Simulation summary

amorphous SiOCN with 11% H (modelled as Si40O40N18C10H14), reaction Si-O + H2S → Si-SH + H-O of one molecule with one Si-O bond, at one 1.63 Å bond picked for a low transition state, with the attacked Si bonded to 4 O, and the leaving O to 2 Si at an angle of 156° to the bond; r2SCAN+rVV10 (remark: the glass is a bond-switching model); zero-point shift in the energy of the molecular precursor state at the bond (free gas and empty glass as reference) 0.03 eV; ZPE correction to the TS energy (relative to the gas-phase molecule and the empty glass) 0.03 eV; ZPE correction to the reaction energy (from the gas-phase molecule and pristine glass) 0.16 eV